Relaxed structures from a DFT study of the etch step *SnF + HCl(g) → *SnF-Cl + H (on 1 F) (HCl splitting its H-Cl bond) on fluorinated rutile SnO2(110), with 4.7 terminal F and 4.7 bridging F per nm²

They can include metastable forms and reference structures, such as a clean host or a free molecule. Learned potentials proposed many of the starting structures, and made any amorphous part.

A slab (ClF24HO84Sn48), relaxed in r2SCAN+rVV10 with the first 78 atoms held:
158
Lattice="11.7086 0 0 4.0184 10.9974 0 0 0 30" pbc="T T F"
F 2.622 1.834 6.001
F 5.241 3.667 6.001
F 7.865 5.499 6.001
F 10.487 7.33 6.001
F 13.108 9.16 6
F 4.019 10.996 6
F 7.162 0.92 6.77
F 9.783 2.751 6.77
F 12.404 4.586 6.769
F 3.317 6.419 6.77
F 5.939 8.251 6.77
F 8.559 10.085 6.769
Sn 11.705 0.003 7.896
Sn 2.618 1.837 7.897
Sn 5.239 3.67 7.898
Sn 7.86 5.502 7.898
Sn 10.481 7.336 7.897
Sn 13.102 9.168 7.897
O 9.626 0.187 8.003
O 4.697 1.655 8.011
O 12.247 2.02 8.004
O 7.318 3.487 8.01
O 3.159 3.853 8.006
O 9.939 5.321 8.011
O 5.781 5.686 8.006
O 12.56 7.154 8.012
O 8.402 7.519 8.005
O 3.473 8.987 8.01
O 11.023 9.352 8.005
O 6.094 10.82 8.011
Sn 5.851 0.004 8.1
Sn 8.472 1.837 8.101
Sn 11.093 3.67 8.098
Sn 13.714 5.503 8.1
Sn 4.627 7.336 8.1
Sn 7.248 9.169 8.099
O 7.161 0.921 9.353
O 9.782 2.755 9.352
O 12.402 4.587 9.352
O 3.316 6.42 9.352
O 5.937 8.254 9.352
O 8.558 10.087 9.352
O 11.704 0.006 9.982
O 2.617 1.838 9.983
O 5.239 3.671 9.983
O 7.86 5.503 9.983
O 10.481 7.336 9.983
O 13.102 9.17 9.983
Sn 1.308 0.92 11.277
Sn 3.929 2.753 11.277
Sn 6.55 4.586 11.278
Sn 9.171 6.419 11.278
Sn 11.792 8.252 11.277
Sn 14.413 10.085 11.277
O 9.217 0.772 11.363
Sn 7.162 0.921 11.416
O 5.106 1.071 11.364
O 11.839 2.604 11.364
Sn 9.783 2.753 11.415
O 7.727 2.903 11.363
O 2.751 4.437 11.364
Sn 12.404 4.586 11.414
O 10.348 4.736 11.364
O 5.373 6.27 11.362
Sn 3.317 6.42 11.415
O 12.969 6.569 11.362
O 7.994 8.103 11.363
Sn 5.938 8.252 11.415
O 3.882 8.402 11.363
O 10.614 9.936 11.362
Sn 8.559 10.085 11.415
O 6.503 10.235 11.362
O 11.706 0.004 12.594
O 2.618 1.837 12.595
O 5.239 3.671 12.595
O 7.86 5.504 12.595
O 10.482 7.336 12.595
O 13.102 9.169 12.594
O 7.159 0.922 13.453
O 9.782 2.756 13.452
O 12.405 4.589 13.453
O 3.316 6.419 13.454
O 5.938 8.253 13.453
O 8.557 10.086 13.453
Sn 11.703 0.004 14.636
Sn 2.617 1.838 14.63
Sn 5.239 3.671 14.632
Sn 7.86 5.504 14.632
Sn 10.481 7.337 14.631
Sn 13.104 9.171 14.637
O 9.648 0.156 14.677
O 4.673 1.689 14.686
O 12.269 1.986 14.684
O 7.295 3.522 14.685
O 3.183 3.821 14.683
O 9.916 5.354 14.685
O 5.804 5.653 14.684
O 12.537 7.188 14.691
O 8.425 7.486 14.683
O 3.45 9.019 14.681
O 11.048 9.319 14.687
O 6.069 10.853 14.691
Sn 5.851 0.004 14.771
Sn 8.472 1.838 14.767
Sn 11.094 3.671 14.767
Sn 13.714 5.504 14.773
Sn 4.627 7.336 14.771
Sn 7.247 9.169 14.772
O 7.166 0.919 16.064
O 9.785 2.75 16.061
O 12.403 4.583 16.065
O 3.317 6.421 16.066
O 5.936 8.252 16.065
O 8.562 10.082 16.064
O 11.689 0.005 16.701
O 2.614 1.847 16.691
O 5.238 3.673 16.694
O 7.86 5.507 16.695
O 10.478 7.335 16.693
O 13.109 9.182 16.702
Sn 1.309 0.921 17.935
Sn 3.928 2.756 17.947
Sn 6.548 4.591 17.944
Sn 9.169 6.421 17.95
Sn 11.791 8.252 17.938
O 5.079 1.105 18.028
O 7.707 2.942 18.028
O 2.774 4.405 18.044
O 10.321 4.767 18.048
O 5.393 6.24 18.042
O 12.944 6.597 18.032
O 8.018 8.071 18.041
O 10.64 9.909 18.049
Sn 14.411 10.088 17.987
O 6.485 10.267 18.029
O 9.238 0.744 18.07
Sn 7.155 0.926 18.147
O 11.853 2.572 18.052
Sn 9.78 2.758 18.141
O 3.858 8.437 18.053
Sn 8.559 10.086 18.15
Sn 12.404 4.586 18.151
Sn 3.314 6.422 18.153
Sn 5.938 8.256 18.152
F 0.033 0.008 19.274
F 2.62 1.835 19.27
F 5.243 3.669 19.275
F 7.858 5.501 19.278
F 10.482 7.336 19.273
F 13.09 9.135 19.276
F 7.128 0.999 20.044
F 12.391 4.582 20.049
F 3.311 6.411 20.05
F 5.956 8.251 20.048
F 8.564 10.097 20.047
F 9.742 2.762 20.056
H 9.525 1.209 21.223
Cl 9.78 0.031 21.685
